Simulation summary

Calculations on C substituting for N (site 5 of 7) in Al5B2N7 [R3m] (3.57% C) with DFT-r2SCAN yield an a-axis length of 2.966 angstrom, a unit cell dimension c of 50.83 angstrom, a mean shortest interatomic distance from the doping site of 1.519 angstrom and a change in average atomic volume of 0.679 %.
Calculations on the Ir_Ru defect in NbRuPt2 [No. 123] (1 out of 8) with DFT-PBEsol yield an a-axis length of 3.851 angstrom, a unit cell dimension c of 4.026 angstrom, an average distance from the dopant site to its 12 nearest neighbors of 2.774 angstrom and a change in average atomic volume of 0.203 %.
With r2SCAN+D3(BJ), we obtain for Hf3PtSe8 [P-3m1] an a-axis length of 3.737 angstrom and a unit cell dimension c of 24.11 angstrom.
Calculations on the P_C defect in ytterbium nickel borocarbide [No. 139] (1 out of 5) with DFT-r2SCAN yield an a-axis length of 3.560 angstrom, a unit cell dimension c of 10.38 angstrom, an average distance from the dopant site to its 2 nearest neighbors of 1.948 angstrom and a change in average atomic volume of 4.013 %.
Calculations on Sb substituting for Rh in CsCl-type RhIn [Pm-3m] (1 in 16) with DFT-r2SCAN yield an a-axis length of 3.236 angstrom, an average distance from the dopant site to its 8 nearest neighbors of 2.931 angstrom and a change in average atomic volume of 2.983 %.
With DFT-r2SCAN, we obtain for MgNi4P2 [No. 166] an a-axis length of 3.766 angstrom, a unit cell dimension c of 21.41 angstrom, a mass density of 6.083 g/cc, a mean nearest-neighbour distance of 2.290 angstrom and a minimum atomic pair distance r_min of 2.183 angstrom.
Calculations on HfVPd3Te10 [No. 1] with DFT-PBEsol yield an a-axis length of 3.814 angstrom, a b lattice parameter of 7.038 angstrom and a unit cell dimension c of 14.50 angstrom.
With DFT-r2SCAN, we obtain for the Rb_Ba defect in Ba2LaRuO6 [No. 2] (1 out of 6) (remark: not the ground state) an a-axis length of 6.043 angstrom, a b lattice parameter of 6.043 angstrom, a unit cell dimension c of 6.054 angstrom, an average distance from the dopant site to its 12 nearest neighbors of 3.118 angstrom and a change in average atomic volume of -0.029 %.
Calculations on Sn substituting for Hf in HfTa5N6 [P-3m1] (1 in 4) with DFT-r2SCAN yield an a-axis length of 2.938 angstrom, a unit cell dimension c of 17.80 angstrom, an average distance from the dopant site to its 6 nearest neighbors of 2.513 angstrom and a change in average atomic volume of 1.471 %.
With DFT-r2SCAN, we obtain for Au3Ag7Al [No. 143] an a-axis length of 5.716 angstrom and a unit cell dimension c of 7.028 angstrom.
Calculations on the Ni_Fe defect in MnFeCo2 [No. 123] (12.5% Ni doping) with DFT-r2SCAN yield an a-axis length of 4.023 angstrom, a unit cell dimension c of 2.839 angstrom, an average distance from the dopant site to its 8 nearest neighbors of 2.456 angstrom and a change in average atomic volume of 0.051 %.
Calculations on MgHg3Zn2S6 [No. 8] with DFT-r2SCAN yield an a-axis length of 14.97 angstrom, a b lattice parameter of 4.001 angstrom and a unit cell dimension c of 9.599 angstrom.